{"compound": "bare α-Al₂O₃ (0001) substrate", "system": "surface Al atom (bonded to 6 O; 0.7 Å below the adsorbate-free surface's top heavy atom) beside the adsorbed product of the step SiMe3(NMe2) → SiMe3* + NMe2*, surface coverage 0.73 nm⁻²", "method": "PBEsol ΔSCF on r²SCAN+rVV10 geometries", "remark": "its lab check passed, but had no case like this; its calibration, in a metal, may not carry over; the product may have lower forms", "Al 2p3/2 XPS peak position on a binding-energy scale zeroed at the adsorbate-free surface's vacuum level and calibrated with one measured line [eV]": 78.36}
{"compound": "clean NiAl(110) slab", "system": "surface Al atom (bonded to 6 Ni and 4 Al, and to As of the adsorbate; level with the adsorbate-free surface's top heavy atom; one of 2 alike) beside reacted AsH3 (split into AsH (on Al and Ni) and 2 × H (on Ni)), surface coverage 1.08 nm⁻²", "method": "RPBE ΔSCF on r²SCAN+rVV10 geometries", "remark": "its lab check passed, but had no case like this; its calibration, in a metal, may not carry over; other products may be lower", "Al 2p3/2 BE (vs. EF, one-point calibration to experiment) [eV]": 72.72}
{"compound": "clean RuAl(110) slab", "system": "surface Al atom (bonded to 6 Ru and 3 Al, and to C and Mo of the adsorbate; level with the adsorbate-free surface's top heavy atom; one of 2 alike) beside intact adsorbed Mo(CO)6, surface coverage 1.00 nm⁻²", "method": "r²SCAN ΔSCF on r²SCAN+rVV10 geometries", "remark": "its lab check passed, but had no case like this; its calibration, in a metal, may not carry over; at best metastable, as a reacted form is lower", "Al 2p3/2 BE (vs. EF, one-point calibration to experiment) [eV]": 72.13}
{"compound": "clean AlN(101̄0) slab", "system": "Al atom (in C2H6Al; bonded to 2 C, and to 2 N of the surface) of reacted AlMe3 (split into C2H6Al (on Al and N) and CH3 (on Al)), surface coverage 1.08 nm⁻²", "method": "r²SCAN ΔSCF on r²SCAN+rVV10 geometries", "remark": "its lab check passed, but had no case like this; its calibration, in a metal, may not carry over; other products may be lower", "Al 2p3/2 XPS peak position on a binding-energy scale zeroed at the adsorbate-free surface's vacuum level and calibrated with one measured line [eV]": 78.57}
{"compound": "clean Al(111)", "system": "surface Al atom (bonded to 6 Al, and to Cl of the adsorbate; 0.3 Å above the adsorbate-free surface's top heavy atom) beside the adsorbed product of the step HfCl4 → HfCl3* + Cl*, surface coverage 0.91 nm⁻²", "method": "RPBE ΔSCF on r²SCAN+rVV10 geometries", "remark": "its lab check passed, but had no case like this; the product may have lower forms", "Al 2p3/2 BE (vs. EF, one-point calibration to experiment) [eV]": 73.04, "Al 2p3/2 chemical shift referenced to the substrate's own Al 2p3/2 line [eV]": 0.40}
{"compound": "α-cristobalite SiO₂(101) surface with 4.9 Si-CH₃ groups per nm²", "system": "Al atom (bonded to 3 Cl, and to O of the surface) of intact adsorbed AlCl3, surface coverage 0.61 nm⁻²", "method": "PBEsol ΔSCF on r²SCAN+rVV10 geometries", "remark": "its lab check passed, but had no case like this; its calibration, in a metal, may not carry over", "Al 2p3/2 XPS peak position on a binding-energy scale zeroed at the adsorbate-free surface's vacuum level and calibrated with one measured line [eV]": 79.94}
{"compound": "Ir(111)-(2×2)-O (θ = 1/4, fcc sites)", "system": "Al atom (in CH3AlCl; bonded to Cl and C, and to O and 2 Ir of the surface) of reacted AlMe2Cl (split into CH3AlCl (on Ir and O) and CH3 (on O)), surface coverage 0.98 nm⁻²", "method": "r²SCAN ΔSCF on r²SCAN+rVV10 geometries", "remark": "its lab check passed, but had no case like this; its calibration, in a metal, may not carry over; other products may be lower", "Al 2p3/2 BE (vs. EF, one-point calibration to experiment) [eV]": 73.45}
{"compound": "Ru(0001)-p(2×2)-O (θ = 1/4, hcp sites)", "system": "Al atom (bonded to O and 2 C, and to O of the surface) of intact adsorbed AlMe2(OiPr), surface coverage 0.99 nm⁻²", "method": "RPBE ΔSCF on r²SCAN+rVV10 geometries", "remark": "its lab check passed, but had no case like this; its calibration, in a metal, may not carry over", "Al 2p3/2 BE (vs. EF, one-point calibration to experiment) [eV]": 72.67}